Computed values

rVV10 gives NbPt2S3Se3 (space group P3m1) an electronic density of states near the Fermi level (within about 0.2 eV) of 0.317 states/eV per atom, an arithmetic mean of the Voigt and Reuss shear moduli of 29.18 GPa, an isotropic Young's modulus in the Voigt–Reuss–Hill (VRH) scheme of 72.83 GPa, a C$_{11}$ of 150.5 GPa, a C$_{12}$ of 44.64 GPa and a C$_{13}$ of 26.10 GPa.

GGA-PBEsol gives ScRu2GeP (space group I4mm) (on the lattice of LaRu2GeP) an electronic density of states near the Fermi level (within about 0.2 eV) of 0.427 states/eV per atom.

HSE gives trigonal B$_3$N$_2$As (space group P3m1) (pressurized to 6 GPa) an electronic density of states near the Fermi level (within about 0.2 eV) of 0.059 states/eV per atom.

LDA gives HfIn (space group P21/m) (on the lattice of NbIn) an electronic density of states near the Fermi level (within about 0.2 eV) of 0.826 states/eV per atom and an average Fermi velocity of 3.337 10⁵ m/s.

HSE gives cubic Mg-Y-Cu compound MgYCu$_2$ (space group Fm$\bar{3}$m) (same cell size and shape as MgYAu$_2$) an electronic density of states near the Fermi level (within about 0.2 eV) of 0.805 states/eV per atom and an average Fermi velocity of 5.123 10⁵ m/s.

SOGGA predicts that tetragonal Cu$_3$AsTe$_4$ (space group I$\bar{4}$2m) (uniaxial strain ∥ [100]: +2%) has an electronic density of states near the Fermi level (within about 0.2 eV) of 0.385 states/eV per atom.

vdW-DF-cx predicts that orthorhombic ordered Ta$_{1.5}$Nb$_{0.5}$WCu (space group Pmm2) has an electronic density of states near the Fermi level (within about 0.2 eV) of 0.865 states/eV per atom.

TPSS gives tetragonal Hf$_2$SnSb$_3$ (hafnium tin antimonide) (space group P$\bar{4}$m2) (+2.25% biaxial strain parallel to (100)) an electronic density of states near the Fermi level (within about 0.2 eV) of 0.386 states/eV per atom.